Simulation summary

[DD-PBE0 on HSE06 geometries] wurtzite AlN in P63mc, lithium substitutional on aluminum (Li_Al), charge 0, spin 1, about Cs symmetry, nucleus: N with 3 Al at 1.83 to 1.86 Å and 1 Li at 1.90 Å, 3.32 Å from the atom with the most spin, mean of 2 alike: ¹⁴N isotropic hyperfine coupling constant = 2.68 MHz, ¹⁴N anisotropic hyperfine constant b (A∥ = a + 2b) = 1.97 MHz, ¹⁴N nuclear quadrupole coupling constant = -0.56 MHz, local spin population from Voronoi analysis = 0.086 electrons